Calculated properties

Calculations on the Ti-S pair (Ti on Ru's site and S on Ru's site) in Ru (space group P63/mmc) (96-site supercell) with r2SCAN (remark: not checked against measurements; only an order of magnitude, with no vibrational entropy) yield a log10 of the equilibrium pairing constant (the pairs' concentration over the product of the lone atoms', all per host atom, in dilute solution at 100 °C) of 5.1 and a log10 of the equilibrium pairing constant (the pairs' concentration over the product of the lone atoms', all per host atom, in dilute solution at 400 °C) of 3.2.
Calculations on the substitutional-interstitial Co-B pair (Co on the Cu site) in Cu (space group Fm-3m, no. 225) (108-atom host supercell) with PBEsol on rescaled r2SCAN geometries (remark: not checked against measurements; the lone B has another site of nearly the same energy; the functionals find different magnetic states; only an order of magnitude, with no vibrational entropy) yield a log10 of the equilibrium pairing constant (the pairs' concentration over the product of the lone atoms', all per host atom, in dilute solution at 100 °C) of 11.2 and a log10 of the equilibrium pairing constant (the pairs' concentration over the product of the lone atoms', all per host atom, in dilute solution at 400 °C) of 6.5.
With RPBE on rescaled r2SCAN geometries, we obtain for the Ti-O pair (Ti on Al's site and interstitial O) in RuAl (space group Pm-3m) (CsCl type structure, 108-site supercell) (remark: not checked against measurements; only an order of magnitude, with no vibrational entropy) a log10 of the equilibrium pairing constant (the pairs' concentration over the product of the lone atoms', all per host atom, in dilute solution at 100 °C) of 4.2 and a log10 of the equilibrium pairing constant (the pairs' concentration over the product of the lone atoms', all per host atom, in dilute solution at 400 °C) of 2.6.
With PBEsol on rescaled r2SCAN geometries, we obtain for the C-O pair (both atoms off-center substitutionals on Ni sites) in NiAl (space group Pm-3m, no. 221) (isostructural with CsCl, 108 atomic sites per supercell) (remark: not checked against measurements; the lone C has another site of nearly the same energy; may include binding to the vacancies beside the guests; the two sharing one site, which wasn't tried, may be lower; only an order of magnitude, with no vibrational entropy) a log10 of the equilibrium pairing constant (the pairs' concentration over the product of the lone atoms', all per host atom, in dilute solution at 100 °C) of 15.8 and a log10 of the equilibrium pairing constant (the pairs' concentration over the product of the lone atoms', all per host atom, in dilute solution at 400 °C) of 8.6.
Calculations on the Cu-Ti pair (Cu on Al's site and Ti on Al's site) in Al (space group Fm-3m) (108-site supercell) with PBEsol on rescaled r2SCAN geometries (remark: not checked against measurements; may not be converged with the k-mesh; only an order of magnitude, with no vibrational entropy) yield a log10 of the equilibrium pairing constant (the pairs' concentration over the product of the lone atoms', all per host atom, in dilute solution at 100 °C) of 1.9 and a log10 of the equilibrium pairing constant (the pairs' concentration over the product of the lone atoms', all per host atom, in dilute solution at 400 °C) of 1.7.
With RPBE on rescaled r2SCAN geometries, we obtain for the substitutional-interstitial Ru-O pair (Ru on the Cu site) in CuAl<sub>2</sub> (space group I4/mcm, no. 140) (θ-phase supercell with 96 lattice sites) (remark: not checked against measurements; may not be converged with the k-mesh; only an order of magnitude, with no vibrational entropy) a log10 of the equilibrium pairing constant (the pairs' concentration over the product of the lone atoms', all per host atom, in dilute solution at 100 °C) of 3.1 and a log10 of the equilibrium pairing constant (the pairs' concentration over the product of the lone atoms', all per host atom, in dilute solution at 400 °C) of 2.4.
With RPBE on rescaled r2SCAN geometries, we obtain for the Mn-C pair (Mn on Ir's site and interstitial C) in Ir (space group Fm-3m) (108-site supercell) (remark: not checked against measurements; the functionals find different magnetic states; only an order of magnitude, with no vibrational entropy) a log10 of the equilibrium pairing constant (the pairs' concentration over the product of the lone atoms', all per host atom, in dilute solution at 100 °C) of 4.8 and a log10 of the equilibrium pairing constant (the pairs' concentration over the product of the lone atoms', all per host atom, in dilute solution at 400 °C) of 3.1.